DFT results

rhombohedral Mn₅Sb₂O₁₂ [R-3]
functional: DFT-r2SCAN
max. atomic moment: 4.05 μ_B
saturation magnetization: 0.00 T
energetic preference for ferromagnetism over the lowest-lying alternative ordering: -26 meV per magnetic atom

Y3NiPd2Tl3 [P-6]
functional: DFT-r2SCAN
ΔE_f: -0.60 eV per atom

tetragonal NiSr₂O₂Cl₂ [I4/mmm]
functional: DFT-r2SCAN
ΔE_f: -2.43 eV per atom

antiperovskite AlTi₃N
functional: DFT-PBE
G-modulus: 43 GPa
Young's modulus E: 118 GPa

cubic CoPaGe [F-43m]
functional: DFT-r2SCAN
ΔE_f: -0.52 eV per atom

trigonal U₂Ca₄O₉ [P-3c1]
functional: DFT-r2SCAN
ΔE_f: -3.45 eV per atom

orthorhombic Pt₂YAs [Pnma]
functional: DFT-r2SCAN
magnetic moment: 0.00 μ_B/atom

triclinic Zn₂Au₅MnCs [P1]
functional: DFT-r2SCAN
max. atomic moment: 4.18 μ_B
saturation magnetization: 0.25 T
abs(P(E_F)): 2 %

rhombohedral NbNi₂LiO₆ [R3]
functional: DFT-r2SCAN
ΔE_f: -1.84 eV per atom

CoCrO4 [I-4]
functional: r2SCAN+U
max. atomic moment: 2.46 μ_B
saturation magnetization: 0.00 T
energetic preference for ferromagnetism over the lowest-lying alternative ordering: -8.6 meV per magnetic atom

FeAlO3 [R-3]
functional: r2SCAN+U
G-modulus: 118 GPa
Young's modulus E: 303 GPa

triclinic Na₃VO₂(HIO₆)·5H₂O [P-1]
functional: DFT-HSE06
calculated direct band gap: 4.57 eV

hexagonal molybdenum disilicide
functional: DFT-r2SCAN
ΔE_f: -0.44 eV per atom
experiment: MoSi2 (I4/mmm): formation enthalpy = -31.48 kcal/mol (298 K)

trigonal ZrHf₂O₆ [P-31m]
functional: r2SCAN+D4
calculated direct band gap: 4.74 eV

trigonal Fe₂Mn₃Se₆ [P-3m1]
functional: DFT-HSE06
calculated band gap: 0.63 eV

hexagonal SnAlNaO₄ [P-6], compare: mixture
functional: RPBE
GGA-RPBE atomic volume: 11.29 A^3/atom
E_form (GGA-RPBE): -1.912 eV per atom

orthorhombic BeCaLi₂F₆ [Cmc2₁]
functional: DFT-r2SCAN
magnetic moment: 0.00 μ_B/atom

EuNi5 [P6/mmm]
functional: DFT-r2SCAN
crystal density: 9.02 g/cm^3
experiment: density = 8.96 g/cm³ (CaCu5 type, X-ray density from lattice constants)

orthorhombic Ni₂KO₄ [Pmmn], element: Ni
functional: PET-OMat, harmonic (on a structure that the potential relaxed and DFT didn't)
highest Γ-point phonon frequency without LO-TO splitting (machine-learning potential): 643 cm⁻¹
lowest phonon frequency at cell-doubling wavevectors from a machine-learning potential (negative if imaginary): -30 cm⁻¹
MLIP maximum phonon frequency: 643 cm⁻¹

Cu3Au-type Pt₃Sc
functional: DFT-PBE
crystal density: 16.29 g/cm^3
decomposition energy ΔE_d (compound minus competing phases): -328 meV/atom
cohesive energy per atom: 6.23 eV per atom
total density of states (TDOS) at E_F: 0.79 per eV per atom

monoclinic iron(II) fluoride [C2/m]
functional: r2SCAN+U
magnetic moment: 0.44 μ_B/atom
experiment: FeF2 (amorphous): saturation moment per atom = 1.3 μB (film, approximate; saturated at high field, below 21 K, magnetization)

hexagonal ordered NaMg₀.₅Hg₁.₅ [P6₃/mmc]
functional: DFT-r2SCAN
volume: 24.7 A^3/atom

cubic Al₄GdLi [F-43m]
functional: DFT-r2SCAN
volume: 19.5 A^3/atom

PbScO2F [Cmcm]
functional: r2SCAN+rVV10
volume: 13.8 A^3/atom